Crystal, System, Theory, Remark, Result
GaP, "Gaᵢ defect, total magnetic moment 0 μB for q = +1 and 1 μB for q = 0", HISS + one-dimensional multiphonon theory with HSE06 coupling, "one charge is never the lowest (negative U); one vibration describes it poorly; from an extrapolated curve; other routes probably dominate; such values missed their lab check badly, and real capture can be far faster", "electron-capture cross section of the +1 charge state at room temperature, direct multiphonon process 3.3e-17 cm²"
inward N diffusion step at the NiAl(110) surface terminated by Al and Ni, "most weakly bound N adatom at a coverage of 5.7 atoms/nm² (4 per cell), the rest remaining adsorbed, from its most stable surface site to its most stable subsurface site within 2.15 Å of the surface", rev-vdW-DF2, not checked against measurements, "E_a (overall, without ZPE) 1.36 eV; ZPE-corrected barrier minus uncorrected barrier -0.03 eV; pre-exp. factor (300 °C) 7.7e+12 s⁻¹"